{"compound": "Pd2AgZn", "space_group": "P4/mmm", "system": "on the lattice of Au2AgZn", "method": "DFT (PBEsol)", "phonon-limited in-plane resistivity ρ_ab at 300 K [μΩ cm]": 3.825, "phonon resistivity ρ_ph parallel to c at T = 300 K [μΩ cm]": 3.894, "electron-phonon coupling strength λ": 0.137, "electron mean free path (EMFP) at 300 K [nm]": 33.66}
{"compound": "Fe3PtN", "space_group": "Pm-3m", "method": "PBEsol+DMFT", "highest long-lived on-site d-electron moment in the paramagnetic (PM) phase [Bohr magnetons]": 2.058, "largest instantaneous d-shell magnetic moment [Bohr magnetons]": 2.519}